{"compound": "(100)-oriented NbCrTe₅ surface", "space_group": "P2₁/m", "system": "8.8 Å film", "method": "GGA-PBEsol", "electron work function [eV]": 4.86}
{"compound": "Zr2Ti3N5", "space_group": "Immm", "system": "(010) surface, 8.8 Å film", "method": "SG4", "electron work function [eV]": 2.40}
{"compound": "BaPt2In", "space_group": "R-3m", "system": "(11-20) surface, 9.3 Å film", "method": "r²SCAN", "electron work function [eV]": 3.48}
{"compound": "Nb₂WMo₂S₁₀", "space_group": "Cm", "system": "two-dimensional structure, 2 layers", "method": "rVV10", "electron work function [eV]": 6.05}